Simulation summary

Within r²SCAN, an O atom (neighbours Zn at 1.89 Å (which has 4 O), In at 2.08 Å (6 O), In at 2.10 Å (5 O); 2.71 Å from the defect) at an O vacancy with one H 2.1 Å away (charge 0; as H on metal; the missing O was bonded to 2 In and 1 Zn; the metals nearest to the vacant site are In at 2.1 Å, In at 2.1 Å, Zn at 2.4 Å, Zn at 3.6 Å and Zn at 3.6 Å) in low-density amorphous structure of InGaZnO₄ at 5.53 grams per cubic centimetre (remark: a learned potential made the glass; the structure isn't a minimum in HSE06; it may ionize in a larger cell; this form is never the stable one in HSE06) is found to have a net s spin on the atom (in its PAW sphere) of 0.004 electrons and a net p spin on the atom (in its PAW sphere) of 0.035 electrons.
a shorted PbZr₀.₅Ti₀.₅O₃-based FeCAP (P4mm phase, (001) orientation) with Pt(001) electrodes (16 cation planes thick, ending in (Zr,Ti)O2 below and PbO above, ordered alloy, fcc Pt strained to fit the film, abrupt single-domain model, polarized away from the top interface, planes counted from the interface that the polarization points away from) was studied in r2SCAN+rVV10 (remark: not checked against measurements), where its density of states at the Fermi level in cation plane 13 equals 0.00040 per eV per cation, its density of states at the Fermi level in cation plane 14 equals 0.0070 per eV per cation, its density of states at the Fermi level in cation plane 15 equals 0.019 per eV per cation and its density of states at the Fermi level in cation plane 16 equals 0.10 per eV per cation.
Within HSE, Al on Si's site next to O on N's site in Si2N2O [Cmc21] (charge -1, spin 1/2, about C1 symmetry, nucleus: Al with 2 O at 1.71 to 1.74 Å and 2 N at 1.83 to 1.84 Å, part of the defect, 3.65 Å from the atom with the most spin) (remark: this charge is never the stable one; the isotropic part lacks core polarization) is found to have an isotropic ²⁷Al hyperfine coupling a of -0.11 MHz and an axial ²⁷Al hyperfine coupling b (A∥ = a + 2b) of 0.24 MHz.
Within LAK ΔSCF on r2SCAN geometries, a Zn atom (neighbours O at 1.99, 1.99 and 2.02 Å; H at 1.66 Å; nearest metal Zn at 2.66 Å; 1.66 Å from the defect) at an O vacancy holding one H (charge -1; as H on metal; the missing O was bonded to 2 Ga and 1 Zn; nearest metals Ga at 1.5 Å, Ga at 1.7 Å, Zn at 2.1 Å, Zn at 3.2 Å and Zn at 3.4 Å) in amorphous In-Ga-Zn oxide (In:Ga:Zn = 1:1:2) (remark: not checked against measurements; a learned potential made the glass; metals trap two of the electrons, and in HSE06 such forms are almost never as stable as charge +1; without the cell's charged background, about 0.2 eV higher per unit of positive charge) is found to have a core-level Zn 2p binding-energy shift (relative to its element's mean in the defect-free film) of 0.10 eV.
An O atom (in Cl2MoO2; bonded to Mo) of reacted MoO2Cl2 (turned into Cl2FMoO2 (with F from the slab, on F and Ga)) on GaN(10-10), with one F on each top Ga and one H on each top N (at a coverage of 1.01/nm²) was studied in HSE06 ΔSCF on r2SCAN+rVV10 geometries (remark: not checked against measurements; other products may be lower), where its core-level O 1s binding-energy shift (relative to O bonded to Mo in gaseous MoO2Cl2) equals -0.69 eV.
Germanium incorporated on the phosphorus sublattice in 3C-GaP (charge 0, spin 1/2, about C1 symmetry, nucleus: Ge with 4 Ga at 2.38 to 2.52 Å, part of the defect and with the most spin) was studied in HSE (remark: sensitive to the k-mesh; the isotropic part lacks core polarization), where its isotropic ⁷³Ge hyperfine coupling a equals 7.52 MHz and its axial ⁷³Ge hyperfine coupling b (A∥ = a + 2b) equals -15.7 MHz.
The etch step ClF3(g) → ClF (on 1 As) + 2 F (each on 1 Ga) (ClF3 breaking its Cl-F bond) on clean GaAs(110) surface (simulation box with 1.35 nm² in-plane area) was studied in r2SCAN+rVV10 (remark: not checked against measurements; a lower product lies off this path), where its reaction energy (from the separated reactants to the product) equals -4.11 eV.
BH₂N(C(CH₃)(NCH₃))(CH₃)* → Me-amd* + BH₂* on the Co(0001) surface (Me-amd: N,N'-dimethylacetamidinate) was studied in r2SCAN+rVV10//rev-vdW-DF2 (remark: the same calculation in rev-vdW-DF2 missed its lab check; a lower, chelated state may have been missed), where its activation barrier from the adsorbed reactant equals 1.02 eV.
Within RPBE//rev-vdW-DF2, Ru(cyclo[C(CHCH3)CHCHCHCH]) adsorbed on Ru/Si-terminated CsCl-type RuSi(110) precovered with 12.3 Si per nm² (slab area 0.97 × 10⁻¹⁴ cm² per cell) (remark: the same calculation in rev-vdW-DF2 missed its lab check on clean surfaces; the surface itself rearranges) is found to have a formation energy (against Ru(s), CH4(g) and H2(g)) of 8.44 eV and a change in adsorption energy from the clean surface (positive if weaker) of -0.59 eV.
The band of the bend of OH bonded to Si (mixed with the Si-O stretch of OH bonded to Si; motion of the slab's own bonds; one mode per cell) on Si₀.₅Ge₀.₅(100) with OH on the Si atom and H on the Ge atom of every dimer, alternating sides along the row (computational cell 1.2 nm² in area) was studied in GGA-PBEsol (remark: not checked against measurements; one random arrangement of the alloy; rough, from few k-points), where its infrared intensity (per cell, summed over both in-plane directions) equals 57 km/mol.
An O atom (bonded to 2 In and 2 Ga at 1.87 to 2.23 Å) in amorphous In-Ga-Zn oxide (In:Ga:Zn = 2:3:1) (defect-free, quenched sample 6) was studied in r²SCAN (remark: such values missed their lab check; a learned potential made the glass), where its quadrupole coupling C_Q of ¹⁷O equals 1.23 MHz and its field-gradient asymmetry η equals 0.89.
the formation of CH₃* and OH* from CH₃OH* on rhodium (211) precovered with CO at an areal density of 9.4 × 10¹⁴ cm⁻² (slab area 1.07 × 10⁻¹⁴ cm² per cell) was studied in optB88-vdW//rev-vdW-DF2 (remark: not checked against measurements; the layer rearranges into a higher form than its reference, and a lower one may exist), where its reaction energy (each species adsorbed separately) equals 0.41 eV.